{"compound": "isolated slab with 5 metal-atom layers built from bulk P21/c HfO2 in the (-111) orientation", "system": "+3% in-plane biaxial strain, unpassivated", "method": "r2SCAN+rVV10", "remark": "not checked against measurements", "mean surface M–(μ_2-O) bond distance [angstrom]": 1.98, "mean Bader charge qB of μ_2-O at the surface [e]": -1.22, "mean surface M–(μ_3-O) bond distance [angstrom]": 2.18, "mean Bader charge qB of μ_3-O at the surface [e]": -1.34, "mean surface M–(μ_4-O) bond distance [angstrom]": 2.22, "mean Bader charge qB of μ_4-O at the surface [e]": -1.35}
{"compound": "isolated slab with 5 metal-atom layers built from bulk P21/c ZrO2 in the (010) orientation", "system": "pristine surface", "method": "r2SCAN+rVV10", "remark": "not checked against measurements; it may have no barrier to the lower form; only metastable", "⟨dM–O⟩ for μ_2-O at the higher-E_vac surface [angstrom]": 1.99, "mean QTAIM charge of O coordinated by 2 cations at the surface with the higher vacuum level [e]": -1.24, "⟨dM–O⟩ for μ_4-O at the higher-E_vac surface [angstrom]": 2.24, "mean QTAIM charge of O coordinated by 4 cations at the surface with the higher vacuum level [e]": -1.38}